## a single Cu adatom on one layer of pseudomorphic Ir on Ru(0001)
transition-state theory on RPBE with r2SCAN+rVV10's prefactor results
remark: not checked against measurements; the added element's arrangement is assumed
hopping rate per path in the easiest direction at 25 °C: 2.8e+10 s⁻¹
hopping rate per path in the easiest direction at 100 °C: 6.6e+10 s⁻¹

## a single Cu adatom on Cu(100) with Zr in a quarter of its top layer
transition-state theory on r2SCAN+rVV10 results
remark: not checked against measurements; a lower route may have been missed; the adatom is metastable, as it's lower once it enters or rearranges the surface; the adatom is partly embedded, or the surface buckles under it; the added element's arrangement is assumed
hopping rate per path in the easiest direction at 25 °C: 72 s⁻¹
hopping rate per path in the easiest direction at 100 °C: 12000 s⁻¹
hopping rate per path in the easiest direction at 250 °C: 3.8e+06 s⁻¹
hopping rate per path in the easiest direction at 400 °C: 9.5e+07 s⁻¹

## single Au adatom on a pseudomorphic Au monolayer on W(110)
transition-state theory on RPBE with r2SCAN+rVV10's prefactor results
remark: not checked against measurements; the added element's arrangement is assumed
hopping rate per path in the easiest direction at 25 °C: 2.8e+08 s⁻¹
hopping rate per path in the easiest direction at 100 °C: 1.5e+09 s⁻¹
hopping rate per path in the easiest direction at 250 °C: 9.5e+09 s⁻¹
hopping rate per path in the easiest direction at 400 °C: 2.7e+10 s⁻¹

## single Ru adatom on the Mo(110) surface whose outermost layer is one-quarter Ti
transition-state theory on r2SCAN+rVV10 results
remark: not checked against measurements; the added element's arrangement is assumed
hopping rate per path in the easiest direction at 25 °C: 0.042 s⁻¹
hopping rate per path in the easiest direction at 100 °C: 24 s⁻¹
hopping rate per path in the easiest direction at 250 °C: 32000 s⁻¹
hopping rate per path in the easiest direction at 400 °C: 1.7e+06 s⁻¹

## single Ir adatom on Ir(111) with 25% of the surface-layer atoms replaced by Pt
transition-state theory on PBEsol with r2SCAN+rVV10's prefactor results
remark: not checked against measurements; the added element's arrangement is assumed
hopping rate per path in the easiest direction at 25 °C: 0.00075 s⁻¹
hopping rate per path in the easiest direction at 100 °C: 1.0 s⁻¹
hopping rate per path in the easiest direction at 250 °C: 3700 s⁻¹
hopping rate per path in the easiest direction at 400 °C: 340000 s⁻¹

## a single Mo adatom on Co(0001) with Pb in a quarter of its top layer
transition-state theory on RPBE results
remark: not checked against measurements; the adatom is metastable, as it's lower once it enters or rearranges the surface; the added element's arrangement is assumed
hopping rate per path in the easiest direction at 25 °C: 2.3e-05 s⁻¹
hopping rate per path in the easiest direction at 100 °C: 0.061 s⁻¹
hopping rate per path in the easiest direction at 250 °C: 500 s⁻¹
hopping rate per path in the easiest direction at 400 °C: 73000 s⁻¹